DFT results

TPSS predicts that orthorhombic N5Nb2Ta2V (space group Imm2) (6 GPa) has a DOS near EF (about ±0.2 eV) of 0.405 states/eV per atom. optB88-vdW predicts that tetragonal PtW (space group P4/mmm) (under uniaxial strain of -4.5% in the [110] direction) has a DOS near EF (about ±0.2 eV) of 0.701 states/eV per atom, an avg. Fermi velocity vF of 4.682 10⁵ m/s, an elastic strain energy of 19.22 meV per atom and a uniaxial stress σ (positive in tension) of -8.146 GPa. DFT (r2SCAN) predicts that trigonal Ag2CdGeO4 (space group P-3m1) has a DOS near EF (about ±0.2 eV) of 0.319 states/eV per atom. GFN1-xTB (tight binding) predicts that SnSi3C2Ge2 (space group Cm) (+2% uniaxial strain along [001]) has a DOS near EF (about ±0.2 eV) of 0.081 states/eV per atom, an elastic strain energy of 3.013 meV per atom and a uniaxial stress σ (positive in tension) of 2.756 GPa.